Calculated properties

crystal	case	method	remark	result
HfO2(-111) (monoclinic, clean surface)	C atom (in C2H6N; bonded to 3 H and N; one of 4 alike) of the adsorbed product of the step Hf(NMe2)3* → Hf(NMe2)2* + NMe2* (earlier: Hf(NMe2)4 dissociates at its bond to NMe2), θ = 0.76 nm⁻²	r²SCAN+rVV10	the product may have lower forms	bond length C-H 1.10 Å; bond length C-N 1.45 Å; height above the adsorbate-free surface's top heavy atom 1.8 Å
pristine (010) facet of Pnma NiSi (smallest lattice constant b)	C atom (bonded to H, 2 C and Zr; one of 5 alike) of intact adsorbed ZrCp(NMe2)3, θ = 0.44 nm⁻²	r²SCAN+rVV10	the thin slab distorts; the surface is metastable, as it has a lower form; partly dissociated, with a bond stretched by over 18%	bond length C-H 1.08 Å; shortest bond length C-C 1.41 Å; longest bond length C-C 1.42 Å; bond length C-Zr 2.54 Å; height above the adsorbate-free surface's top heavy atom 4.2 Å
bare Rh(111) slab	C atom (bonded to H, 2 C and Ru; one of 4 alike) of intact adsorbed Ru(EtCp)2, θ = 1.01 nm⁻²	r²SCAN+rVV10	partly dissociated, with a bond stretched by over 18%	bond length C-H 1.08 Å; bond length C-C 1.43 Å; bond length C-Ru 2.17 Å; height above the adsorbate-free surface's top heavy atom 3.7 Å
chlorinated alpha-Al2O3 (0001) with 5.1 terminal Cl per nm² plus 5.1 bridging OH per nm²	C atom (in C4H12NSi; bonded to 2 H, N and C; one of 2 alike) of the adsorbed product of the step O-H* + SiH2(NEt2)2 → O-SiH2(NEt2)* + HNEt2, θ = 0.73 nm⁻²	r²SCAN+rVV10	the product may have lower forms	bond length C-H 1.09 Å; bond length C-N 1.51 Å; bond length C-C 1.52 Å; height above the adsorbate-free surface's top heavy atom 0.4 Å
pristine In0.5Ga0.5As(110)	C atom (bonded to 3 H and C) of intact adsorbed acetic acid, θ = 0.69 nm⁻²	r²SCAN+rVV10	the alloy is an ordered stand-in	bond length C-H 1.09 Å; bond length C-C 1.48 Å; height above the adsorbate-free surface's top heavy atom 2.6 Å
GaN(10-10) with one OH adsorbed at each top-layer Ga site and one H at each top-layer N site	C atom (in C3H9Si; bonded to 3 H and Si; one of 3 alike) of reacted SiMe3Cl (split into C3H10OSi (with OH from the slab, with no bond to the surface) and Cl (on Ga)), θ = 1.01 nm⁻²	r²SCAN+rVV10	other products may be lower	bond length C-H 1.09 Å; bond length C-Si 1.86 Å; height above the adsorbate-free surface's top heavy atom 2.8 Å
surface-hydroxylated m-ZrO2(-111) (4.5 OH_br/nm²)	C atom (bonded to 3 H and N; one of 6 alike) of intact adsorbed HfCp(NMe2)3, θ = 0.75 nm⁻²	r²SCAN+rVV10	partly dissociated, with a bond stretched by over 18%; at best metastable, as a reacted form is lower; a bond of the surface opens	bond length C-H 1.09 Å; bond length C-N 1.47 Å; height above the adsorbate-free surface's top heavy atom 1.3 Å
(101)-oriented α-cristobalite SiO2 with a single-silanol surface concentration of 4.9 × 10¹⁴ cm⁻²	C atom (in C7H9O3Ru; bonded to 3 H and C) of the adsorbed product of the step O-Ru(EtCp)* + O3 → O-Ru(EtCpO3)* (earlier: Ru(EtCp)(dmpd) binds at O-H and loses dmpd as Hdmpd; dmpd = 2,4-dimethylpentadienyl), θ = 0.61 nm⁻²	r²SCAN+rVV10	the product may have lower forms	bond length C-H 1.09 Å; bond length C-C 1.52 Å; height above the adsorbate-free surface's top heavy atom 1.5 Å